Computed values

La8PdGa2 [C2/m] was studied in DFT (r2SCAN), where its hyperbolic spectral bandwidth Δ(ħω) equals 0.00 eV and its avg. Im ε_inter for λ from 800 to 2500 nm equals 52. Y2RhGa6 [P-3m1] was studied in DFT (r2SCAN), where its hyperbolic spectral bandwidth Δ(ħω) equals 0.00 eV and its avg. Im ε_inter for λ from 800 to 2500 nm equals 44. LaRuZn11 [C2/m] was studied in DFT (r2SCAN), where its hyperbolic spectral bandwidth Δ(ħω) equals 0.00 eV and its avg. Im ε_inter for λ from 800 to 2500 nm equals 51. Gd2Co2Al [Immm] was studied in DFT (r2SCAN), where its hyperbolic spectral bandwidth Δ(ħω) equals 0.00 eV and its avg. Im ε_inter for λ from 800 to 2500 nm equals 35. HfMnAs2 [P-3m1] was studied in DFT (r2SCAN), where its hyperbolic spectral bandwidth Δ(ħω) equals 0.00 eV and its avg. Im ε_inter for λ from 800 to 2500 nm equals 33. Mg2Pt3Si2 [R3m] was studied in DFT (r2SCAN), where its hyperbolic spectral bandwidth Δ(ħω) equals 0.00 eV and its avg. Im ε_inter for λ from 800 to 2500 nm equals 31. Co6Ge2P [P-62m] was studied in DFT (r2SCAN), where its hyperbolic spectral bandwidth Δ(ħω) equals 0.00 eV and its avg. Im ε_inter for λ from 800 to 2500 nm equals 39. AuAsSe [Cm] was studied in r2SCAN+rVV10, where its hyperbolic spectral bandwidth Δ(ħω) equals 0.01 eV and its avg. Im ε_inter for λ from 800 to 2500 nm equals 18. Within r2SCAN+rVV10, CdPdBr5 [C2/c] is found to have a hyperbolic spectral bandwidth Δ(ħω) of 1.09 eV and an avg. Im ε_inter for λ from 800 to 2500 nm of 1.6. Ta3W [Cmcm] was studied in DFT (r2SCAN), where its hyperbolic spectral bandwidth Δ(ħω) equals 0.00 eV and its avg. Im ε_inter for λ from 800 to 2500 nm equals 23. IrCu4Zn3 [Immm] was studied in DFT (r2SCAN), where its hyperbolic spectral bandwidth Δ(ħω) equals 0.00 eV and its avg. Im ε_inter for λ from 800 to 2500 nm equals 40. Within DFT (r2SCAN), Y4Mg3Ni2 [P2/m] is found to have a hyperbolic spectral bandwidth Δ(ħω) of 0.00 eV and an avg. Im ε_inter for λ from 800 to 2500 nm of 36. Within DFT (r2SCAN), V4WRh [C2/m] is found to have a hyperbolic spectral bandwidth Δ(ħω) of 0.00 eV and an avg. Im ε_inter for λ from 800 to 2500 nm of 56. MgZr2 [Cmcm] was studied in DFT (r2SCAN), where its hyperbolic spectral bandwidth Δ(ħω) equals 0.00 eV and its avg. Im ε_inter for λ from 800 to 2500 nm equals 46. Within DFT (r2SCAN), SrZn4 [I4/mmm] is found to have a hyperbolic spectral bandwidth Δ(ħω) of 0.00 eV and an avg. Im ε_inter for λ from 800 to 2500 nm of 30. La2YTe3 [Immm] was studied in r2SCAN+rVV10, where its hyperbolic spectral bandwidth Δ(ħω) equals 0.00 eV and its avg. Im ε_inter for λ from 800 to 2500 nm equals 4.1. Within DFT (r2SCAN), SrMgPt2In [I-4m2] is found to have a hyperbolic spectral bandwidth Δ(ħω) of 0.00 eV and an avg. Im ε_inter for λ from 800 to 2500 nm of 25. Cs3Ag2CdCl9 [P-3m1] was studied in r2SCAN+rVV10, where its hyperbolic spectral bandwidth Δ(ħω) equals 0.00 eV and its avg. Im ε_inter for λ from 800 to 2500 nm equals 6.7. Within DFT (r2SCAN), Ag2Zn4Ga [C2/m] is found to have a hyperbolic spectral bandwidth Δ(ħω) of 0.00 eV and an avg. Im ε_inter for λ from 800 to 2500 nm of 37. HfTa6Mo2 [C2/m] was studied in DFT (r2SCAN), where its hyperbolic spectral bandwidth Δ(ħω) equals 0.00 eV and its avg. Im ε_inter for λ from 800 to 2500 nm equals 44. Within DFT (r2SCAN), Ca4Ag2AuZn [R-3m] is found to have a hyperbolic spectral bandwidth Δ(ħω) of 0.00 eV and an avg. Im ε_inter for λ from 800 to 2500 nm of 8.9. YNi2Ge [Pnma] was studied in DFT (r2SCAN), where its hyperbolic spectral bandwidth Δ(ħω) equals 0.00 eV and its avg. Im ε_inter for λ from 800 to 2500 nm equals 34. BaZnIn2Al [I-4m2] was studied in DFT (r2SCAN), where its hyperbolic spectral bandwidth Δ(ħω) equals 0.00 eV and its avg. Im ε_inter for λ from 800 to 2500 nm equals 21. Sr4Cu3In [Pmm2] was studied in DFT (r2SCAN), where its hyperbolic spectral bandwidth Δ(ħω) equals 0.00 eV and its avg. Im ε_inter for λ from 800 to 2500 nm equals 32.